Computed values

Calculations on ScTaAg8 (P4/m) with HSE yield a lowest optical phonon at the zone centre (negative if imaginary) of 81.34 cm⁻¹.
Calculations on magnesium metavanadate (MgV2O6) (C2/m, #12) with r²SCAN yield a calculated smallest direct gap of 3.132 eV.
Calculations on Ir3InAl2 (P4/mmm) with SCAN+rVV10 yield a density of states within about 0.2 eV of the Fermi level of 0.256 states/eV per atom.
When unstrained Cu2ZnSiS4 (orthorhombic, wurtzite-derived, Pmn21) is measured, the band gap is 3.04 eV. Calculations on orthorhombic copper zinc silicon sulfide ((001) in-plane biaxial strain of -1.5%) with TM yield a calculated band gap of 1.61 eV.
Calculations on Sr2Sn4Sb3As (Cm, #8) with PET-OMAD-S (machine-learned potential) yield an energy of formation of -0.48 eV/atom.
Calculations on ZrMnFeP2 (F222, #22) with AM05 yield a density of states within about 0.4 eV of the Fermi level of 0.680 states/eV per atom.
Calculations on Pb3SiO8 (Immm, #71) with r2SCAN+rVV10 yield a volume of 12.2 Å³/atom.
With GLLB-SC, we obtain for tetragonal SrC2 (I4/mmm) a calculated band gap of 3.78 eV.
Calculations on Cs2PbF6 (P-3m1) (at 3 GPa) with PBE0 yield a calculated smallest direct gap of 6.778 eV.
Calculations on InP (P4/nmm) with HSE06+D3(BJ) yield a lowest optical phonon at the zone centre (negative if imaginary) of 79.31 cm⁻¹.
With DFT-LDA, we obtain for MgAgZn2 (I4/mmm, #139) a density of states within about 0.2 eV of the Fermi level of 0.238 states/eV per atom and a mean Fermi velocity of 10.52 10⁵ m/s.
Measurements on SnSe2 (trigonal, P-3m1) find a density of 6.01 g/cm³. With r2SCAN+rVV10, we obtain for tin(IV) selenide (SnSe2) (R-3m, #166) a lattice constant a of 3.824 Å, a lattice constant c of 19.02 Å, a density of 5.720 g/cm³, a mean distance to the nearest neighbour of 2.711 Å, a shortest distance from Se to its first shell of neighbours of 2.711 Å and a longest distance from Se to its first shell of neighbours of 2.711 Å.
With DD-r2SCANH, we obtain for Cs4AuCuAs2 (C2/m, #12) (pressurized to 4 GPa) a calculated band gap of 1.56 eV.
Calculations on In3Al2As3P2 (R3m, #160) with PBE0 yield a calculated smallest direct gap of 1.956 eV.
Calculations on Cs2Na2HgP2 (R-3m, #166) with DD-PBE0 yield a calculated smallest direct gap of 1.942 eV.
Calculations on Ti3ZnB4 (Pmmm, #47) with PET-OMAD-S (machine-learned potential) (remark: without LO-TO splitting) yield a top optical phonon of 883 cm-1.
With r2SCAN+rVV10, we obtain for SnGe3SeTe3 (Pm, #6) a mean electron mass of 0.21 m_e.
With HSE, we obtain for CaMnBrCl5 (P1, #1) a largest spin moment on one atom of 3.360 μB.
With GGA-PBEsol, we obtain for CaMgAsO4F (C2/c, #15) a static permittivity of 11.5.
With r²SCAN, we obtain for CuAl2Se3I (Cm) (at 8 GPa) a lattice constant a of 12.55 Å, a lattice constant b of 3.757 Å, a lattice constant c of 6.677 Å, a density of 5.149 g/cm³, a mean distance to the nearest neighbour of 2.357 Å and a shortest distance from Al to its first shell of neighbours of 2.330 Å.
Calculations on CaCo2SiSb (Fmm2, #42) with r²SCAN yield a density of states within about 0.4 eV of the Fermi level of 0.581 states/eV per atom and a highest zone-centre vibration of the computed cell of 388.2 cm⁻¹.
Calculations on hafnium monosulfide (HfS) (I41md, #109) ((001) in-plane biaxial strain of -1%) with HISS yield a volume of 16.7 Å³/atom.
With GGA-PBEsol, we obtain for Ba2Al2O5 (C2/m) a bulk modulus of 112 GPa.
Calculations on Al3PAsSb (P3m1, #156) (ε_biax = +2.4% in the (11-20) plane, all other strains zero) with PET-OMat-S (machine-learned potential) yield an energy relative to the unstrained cell of 13.04 meV/atom and a mean in-plane stress, positive in tension of 3.344 GPa.